Calculated properties

N diffusion along the coincidence interface of Ir(111) with N-terminated wurtzite AlN(000-1) (periodic interface cell with 4:3 surface cells, 30° between the lattices, AlN strain 1% × 1%) was studied in r2SCAN (remark: this method missed its lab check; an idealized interface), where its migration barrier of the interstitial N (along [-101]) equals 0.95 eV and its migration barrier of the interstitial N (along [1-21]) equals 0.95 eV.